Simulation summary

We ran r2SCAN+rVV10 on an orthorhombic (Pca2_1) ZrO₂(001) ferroelectric capacitor with V(110) electrodes at zero bias (8 cation planes thick, bcc V strained to fit the film, abrupt single-domain model, polarization counted from cubic fluorite, at the interface that the polarization points toward) (remark: not checked against measurements; the film reconstructed here) and found that its area-normalised count of contacts from film oxygen to electrode vanadium is 21.3 per nm², its shortest distance from a film oxygen atom to an electrode vanadium atom is 1.94 Å, its mean contact distance between the film's oxygen and the electrode's vanadium atoms is 2.10 Å, its area-normalised count of contacts from film zirconium to electrode vanadium is 31.3 per nm², its shortest distance from a film zirconium atom to an electrode vanadium atom is 2.66 Å and its mean contact distance between the film's zirconium and the electrode's vanadium atoms is 3.21 Å.
We ran HSE06 ΔSCF on r2SCAN geometries on an O atom (of a hydroxyl; neighbours Zn at 2.04 Å (which has 4 O), Zn at 2.09 Å (5 O), In at 2.15 Å (6 O); H at 0.987 Å; 0.99 Å from the defect) at interstitial H (charge +1; as a hydroxyl; nearest metals Zn at 2.4 Å, Zn at 2.5 Å, Zn at 2.6 Å, In at 2.7 Å and Zn at 2.9 Å) in non-crystalline InGaZnO₄ (remark: a learned potential made the glass; includes a lasting rearrangement of the glass; without the cell's charged background, about 0.2 eV higher per unit of positive charge) and found that its O 1s BE shift vs. mean O BE of the defect-free film is 1.50 eV.
We ran DFT-LDA on Nd-doped rocksalt GaN with 4.17% of the cation sites substituted (stress-free, one quasi-random Ga46Nd2N48 cell) (remark: not checked against measurements) and found that its lattice constant a is 4.237 Å.
We ran ωB97M-V//ωB97X-D3(BJ) on the electron-impact fragmentation of AlH₂(PH₃) gas into the anion AlH₂⁻ and the cation PH₃⁺ (remark: not checked against measurements) and found that its thermochemical threshold E_th(0 K) is 9.23 eV.
We ran HSE on Si substituting for Hf in monoclinic HfO₂ (charge +1, spin 1/2, about C1 symmetry, nucleus: O with 1 Si at 1.79 Å and 2 Hf at 2.39 to 2.51 Å, 2.19 Å from the atom with the most spin) and found that its spin-up minus spin-down p occupation in the atom's PAW sphere is 0.385 electrons.
We ran r2SCAN+rVV10 on Pca2₁ ZrO₂ with Gd on 12.5% and Nb on 12.5% of the cation sites (stress-free, one quasi-random Zr24Gd4Nb4O64 cell, uniform polarization reversal with oxygen crossing the cation planes, through Pbcm) (remark: this method missed its lab check; real films switch at far lower fields) and found that its intrinsic E_c from the steepest slope of the path (forward) is 12.4 MV/cm and its intrinsic coercive field from max. dE/dP along the path, backward switching is 12.8 MV/cm.
When an H atom (of a hydroxyl; nearest O at 1.001 and 1.59 Å; its O has Ga at 1.86 Å (which has 4 O), Zn at 1.93 Å (4 O)) at interstitial H (charge +1; as a hydroxyl; nearest metals Zn at 2.3 Å, Ga at 2.4 Å, Zn at 2.6 Å, Zn at 2.8 Å and Ga at 3.1 Å) in amorphous oxide of Ga and Zn in the atomic ratio 2:1 is calculated with LAK on r2SCAN geometries (remark: such values missed their lab check, which had only other elements; a learned potential made the glass), the nuclear quadrupole coupling constant C_Q of ²H is 0.183 MHz and the quadrupole asymmetry parameter η is 0.13.
When Pd on Al's site at the superlattice intrinsic stacking fault on (111) in Al3Sc (Pm-3m) (with a shift of 1/3[-1-12]) is calculated with RPBE on r2SCAN geometries (remark: not checked against measurements; the reference site may not be converged), the ΔE_seg (site adjacent to the fault plane, nearest position, negative = segregation favored) is -0.152 eV.